At the ωB97X-D3(BJ) level, the gas-phase reaction Al(CH3CH(CH3)O)(CH3)2 + SiH3NHSiH3 → Al(N(SiH3)2)(CH3)2 + CH3CH(CH3)OH (second reactant: a molecular model of an imide bridge; surface modeled: silicon nitride) shows an Al–O bond distance (reacting bond, first reactant) of 1.70 Å, a MBO of the reacting Al–O bond in reactant 1 of 1.14, a q(Al) (Hirshfeld, reactant 1) of 0.61 e, a r(H-N) for the reacting bond of reactant 2 of 1.01 Å and a MBO of the reacting H–N bond in reactant 2 of 0.91. According to ωB97X-D3(BJ), the gas-phase protolysis AlH(CH3)2 + HCOOH → AlH(HCOO)(CH3) + CH4 has a distance between the newly bonded Al and O atoms in the first product of 1.93 Å, a Mayer bond index for the Al-O bond formed in the first product of 1.19, a Hirshfeld atomic charge of aluminum in product 1 of 0.52 e, a length of the new hydrogen–carbon bond in the second reaction product of 1.10 Å and a H-C Mayer BO (bond formed, product 2) of 1.00.